Relaxed structures from a DFT study of a free-standing (-111) film of 5 cation layers cut from monoclinic (P21/c) ZrO2; with 1 NH3 taken up on each face per 44 Å² cell

They can include metastable forms, forms that only their symmetry keeps from distorting, and reference structures, such as a clean host or a free molecule. Many lattices were held, and may come from another functional. Learned potentials proposed many of the starting structures, and made any amorphous part.

A film (6 H, 2 N, 40 O and 20 Zr atoms), relaxed in r2SCAN+rVV10:
68
Lattice="6.7597 0 0 3.2553 6.5656 0 0 0 31.8" pbc="T T F"
H 8.383 3.637 6.997
H 8.302 5.274 7.013
H 5.865 5.557 7.063
O 5.088 5.976 7.447
N 8.49 4.458 7.588
O 5.571 3.493 8.358
O 3.302 2.364 8.646
O 6.738 0.145 8.695
Zr 3.702 4.554 8.697
Zr 5.323 1.555 9.11
Zr 2.018 0.797 9.161
O 7.255 6.502 9.162
Zr 7.085 4.467 9.454
O 7.393 2.324 9.802
O 5.142 5.374 10.083
O 2.363 4.558 10.295
O 5.158 1.917 11.043
O 2.372 1.116 11.366
O 6.93 4.258 11.61
Zr 7.167 2.041 11.924
O 0.179 0.006 12.071
Zr 5.405 5.663 12.199
Zr 8.91 4.998 12.318
O 4.09 4.097 12.515
Zr 3.862 2.052 12.645
O 7.383 6.419 12.933
O 1.9 2.966 13.137
O 5.84 2.172 13.514
O 5.189 6.128 14.197
O 9.133 5.28 14.566
O 3.647 1.846 14.779
Zr 7.15 6.197 15.099
O 6.941 4.156 15.194
Zr 2.144 3.271 15.356
Zr 5.634 2.603 15.517
O 7.6 1.709 15.686
Zr 3.887 6.225 15.778
O 4.12 4.017 16.095
O 5.405 0.583 16.303
O 5.847 6.294 16.684
O 1.933 3.725 17.36
O 5.871 2.907 17.731
O 3.65 6.012 17.939
O 3.662 1.771 18.304
Zr 3.886 3.809 18.257
Zr 5.64 0.87 18.498
Zr 2.359 0.244 18.69
Zr 7.409 3.817 18.949
O 7.595 5.88 18.858
O 0.822 1.619 19.266
O 5.409 4.74 19.474
O 2.619 3.945 19.891
O 5.356 1.406 20.481
O 2.571 0.485 20.828
O 7.149 3.589 21.087
Zr 7.328 1.417 21.531
Zr 5.642 5.028 21.531
O 3.693 5.916 21.667
Zr 2.317 4.322 21.934
Zr 4.16 1.415 22.078
O 4.363 3.552 22.192
O 7.356 5.765 22.476
O 2.172 2.329 22.582
O 5.949 1.379 23.004
H 9.401 6.118 24.009
N 2.643 5.102 24.169
H 3.515 4.827 24.606
H 8.641 4.887 24.803
